We ran DFT-PBEsol on Si3GeSn2 in P3m1, No. 156 and found that its ΔEf is 0.12 eV atom⁻¹.
We ran DFT (LDA) on Sr2Fe4P3Br3 in Amm2, No. 38 (remark: doubtful: it includes the strain energy of another functional's geometry) and found that its ΔEf is -0.67 eV atom⁻¹.
We ran PW91 on InScO3 in C2/m, No. 12 and found that its ΔEf is -2.54 eV atom⁻¹.
We ran DFT-PBEsol on HfMo2Nb2C5 in Imm2, No. 44 (remark: doubtful: it includes the strain energy of another functional's geometry) and found that its ΔEf is -0.42 eV atom⁻¹.